First-principles data

Task: estimate the CCSD(T)//ωB97X-D3(BJ) result for the gas-phase dipolar dissociation e⁻ + Si(GeH₃)Cl₃ → SiCl₃⁻ + GeH₃⁺ + e⁻ (remark: not checked against measurements).
Answer: thermochemical threshold at 0 K 8.26 eV

Q: What does ωB97M-V/SMD//B3LYP-D4 give for the aqueous cleavage of the Ti-O bond of Ti(OH)3-OTi(OH)3 (a cluster model of TiO2) by H3PO4 (3 further explicit waters, etchant at 1 mol/L, a path on which the metal first binds the new group) (remark: this method missed its lab check; in ωB97M-V/SMD it lies below a neighboring minimum, so is no barrier from that side; includes the metal's uptake of water; the metal may hold too few waters; forms with a further bridge, which can be much lower, were left out)?
A: The TS4 Gibbs energy ΔG referenced to the separate reactants at 25 °C (Ti–O bond rupture) is 10.3 kJ mol⁻¹.

Task: estimate the TASK on r2SCAN+rVV10 geometries result for Ta-substituted 2H-WSe₂ (P63/mmc, 3.12% of W replaced, N_Ta = 5.0×10²⁰ cm⁻³) (neutral dopants periodically arranged in the layered bulk, cell fixed to the undoped r2SCAN+rVV10 one, spin-orbit interaction omitted) (remark: the same calculation in HSE06 missed its lab check).
Answer: optical mass m_opt of the pristine host in the rigid-band approximation (RBA) at equivalent hole doping 0.836 mₑ and unscreened plasma energy E_p for an equal density of holes in the frozen band structure of the undoped crystal 0.912 eV

Q: What does r²SCAN give for an O atom (bonded to 3 Ga; 3.96 Å from the defect) at interstitial H (charge -1; as H on metal; nearest metals Ga at 1.6 Å, Ga at 2.0 Å, Ga at 2.7 Å, Ga at 2.8 Å and Ga at 3.2 Å) in Ga₂O₃ (amorphous) (remark: not checked against measurements; a learned potential made the glass; usually not the lowest form at this charge; without the cell's charged background, about 0.2 eV higher per unit of positive charge; with the core hole its sign may differ)?
A: The O 1s BE shift (initial state only) vs. mean O BE of the defect-free film is 0.03 eV and the O 1s binding energy shift in the initial-state approximation, relative to the same atom without the defect is 0.04 eV.